With DFT (PBE), we obtain for FeNiO$_{2}$ (space group No. 156) ((0001) plane strained biaxially by -3.6%, remaining dimensions unchanged) a mean distance to the nearest neighbour of 2.071 Å, a shortest distance from Fe to its first shell of neighbours of 2.080 Å and a longest distance from Fe to its first shell of neighbours of 2.095 Å. Calculations on SnSi$_{11}$ (space group No. 146) (same cell size and shape as GeSi$_{11}$) with DFT (LDA) yield a mean distance to the nearest neighbour of 2.322 Å and a mean distance from the Sn site to its 4 nearest neighbours of 2.503 Å. With DFT (PBEsol), we obtain for SnSi$_{2}$O$_{6}$ (space group No. 5) (same cell size and shape as TiSi$_{2}$O$_{6}$) a mean distance to the nearest neighbour of 1.662 Å and a mean distance from the Sn site to its 4 nearest neighbours of 1.937 Å. With DFT (PBE), we obtain for Ir$_{2}$Al$_{9}$ (space group No. 14) (uniaxial strain ∥ [001]: -3.6%, transverse dimensions constant) a mean distance to the nearest neighbour of 2.514 Å, a shortest distance from Ir to its first shell of neighbours of 2.442 Å and a longest distance from Ir to its first shell of neighbours of 2.592 Å.